First-principles data

compound	symmetry	method	remark	mixing enthalpy with respect to R-3m Bi$_{2}$Te$_{2}$S and R-3m Bi$_{2}$Te$_{2}$O [meV per atom]
Bi$_{4}$Te$_{4}$SO	P2/m	rev-vdW-DF2	doubtful: the cell and its end members may not have kept one structure	20.42